DFT results

With r2SCAN, we obtain for the (1 1 1) surface plane of Cu2BeGeS4 (I-42m) (remark: may be polar) an E_surf of 0.56 J m⁻².
With r2SCAN, we obtain for Ti7Cd3C4 (R-3m) a ΔHf of -0.70 eV per atom.
With Boltzmann transport with scattering in proportion to the density of states (r2SCAN's bands fitted to HSE06's, with spin-orbit coupling), we obtain for Ba3MgTe2S3 (P63/m) (temperature: 600, bands: hse06, doping: 19) an n-type Seebeck coefficient S (10¹⁹ cm⁻³, 600 K, DOS-proportional scattering) of -457 uV/K and a S (p = 10¹⁹ cm⁻³, T = 600 K, 1/τ ∝ DOS) of 442 uV/K.
Calculations on Pt3Cu2ZnH2 (P4/mmm) (spin-orbit: if heavy) with Eliashberg theory (on r2SCAN's linear response, with PBEsol's spin-orbit correction) yield a ξ_clean (r²SCAN, incl. spin-orbit coupling correction, if any) of 342 nm, a r2SCAN Fermi-surface spread of the superconducting gap Δk, including any spin-orbit correction of 209 % and a λ⟨ω²⟩ (r2SCAN, with any SOC correction) of 1536 meV².
With r2SCAN, we obtain for PbTi2SnW2O12 (C2) a ΔHf of -2.46 eV per atom.
Calculations on NaLi2As (Pnma) with r2SCAN yield a K0 of 29 GPa.
With r2SCAN, we obtain for Sr2GaIrAsO3 (P4/nmm) a mean atomic volume of 15.5 Å^3/atom.
Calculations on Si3As4O12 (C2) with HSE06 yield a calculated VBM–CBM gap of 4.67 eV.
With r2SCAN, we obtain for HfP2O6 (P21) a K0 of 55 GPa.
Calculations on Ba2ZnP2 (Ibam) with r2SCAN yield a shear modulus of 23 GPa and a Young's modulus of 58 GPa.
Calculations on the (310) surface of PdScTe (F-43m) with r2SCAN yield an E_surf of 0.31 J m⁻².
With the Boltzmann equation for a metal (r2SCAN, scaled by Ziman's formula, with PBEsol's spin-orbit correction), we obtain for Mg2HfN2 (P63mc) (spin-orbit: if heavy) a phonon-limited resistivity at 77 K from the Ziman formula (r2SCAN, including any spin-orbit correction) of 1.16 μΩ cm.
With r2SCAN+rVV10, we obtain for Ir2Te5 (Pbcn) a ΔHf of -0.26 eV per atom.
Calculations on Cu3VSeS3 (Pmn21) with r2SCAN+rVV10 yield a mean atomic volume of 18.2 Å^3/atom.
Calculations on Be2TeSe (I-42d) with G0W0@r2SCAN (with r2SCAN's spin-orbit coupling added) yield a calculated G0W0+SOC direct band gap of 3.39 eV and a calculated difference between the direct and fundamental band gaps (G0W0+SOC) of 0.00 eV.
With r2SCAN+rVV10, we obtain for CuGa2 (Fm-3m) a shear modulus of 36 GPa and a Young's modulus of 97 GPa.